Simulation summary

Calculations on the dissociation of aqueous [AlF(H₂O)₅]²⁺ into [AlF(OH)(H₂O)₄]⁺ and H⁺ with ωB97M-V/SMD//B3LYP-D4 with no outer waters and a literature proton hydration energy (remark: this method missed its lab check; the method's mean absolute error on like measurements is 4.1 log units) yield a pKa at 25 °C of -1.2 and a standard Gibbs energy of reaction at 25 °C of -7.0 kJ/mol.
With ωB97M-V/SMD//B3LYP-D4 with 12 explicit outer waters, we obtain for aqueous dissociation ([In(C₂HO₄)(H₂O)₆]^2+ = [In(C₂O₄)(H₂O)₄]^+ + 2 H₂O + H^+) (ligand, in any protonation state: oxalate) (remark: this method missed its lab check; the method's mean absolute error on like measurements is 1.6 log units) a pKa at 25 °C of -5.5 and a standard Gibbs energy of reaction at 25 °C of -31.5 kJ/mol.